## Hg3Po2Cl2 (space group I213)
DD-r²SCANH with spin-orbit coupling results
calculated Eg: 1.98 eV

## Rb₃OCl (space group R-3c)
r2SCAN meta-GGA results
volume per atom: 31.4 A^3/atom

## PtCuAl₄ (space group P4/mmm)
r2SCAN meta-GGA results
ΔHf: -0.59 eV/atom

## MnSn₃Te₄ (space group Pm-3m)
r²SCAN+rVV10 results
mass per unit volume: 6.39 g cm⁻³
ΔE vs. competing phases: 53 meV atom⁻¹
atomisation energy per atom: 3.28 eV/atom
electronic DOS g(EF): 0.01 per eV per atom

## Ti₂O₂NI (space group P2₁/m)
optB86b-vdW results
volume per atom: 17.7 A^3/atom

## K₂Ta₂WO₉ (space group Cm), temperature: 800
PET-MAD corrected by r²SCAN, by classical dynamics results
mean CLTE, 300 K to 800 K (MD, DFT-corrected potential): 6.8 ppm/K

## delta-AuSn (space group P6₃/mmc)
r2SCAN meta-GGA results
phonon-limited electrical resistivity at room temperature in the lowest-resistivity direction: 10.84 micro-ohm cm
ratio of the largest to the smallest principal resistivity: 1.38
phonon-limited resistivity at 77 K from the Ziman formula (r2SCAN): 2.71 micro-ohm cm
r2SCAN relative temperature coefficient of the electron-phonon resistivity, d(ln ρ)/dT, at room temperature: 0.34 % per K
r2SCAN Drude scattering time τ at room temperature: 7.4 fs
Drude plasma frequency calculated with r2SCAN: 7.45 eV

## TlBa₂PbO₆ (space group Fm-3m)
DFT (PBEsol) results
volume per atom: 15.7 A^3/atom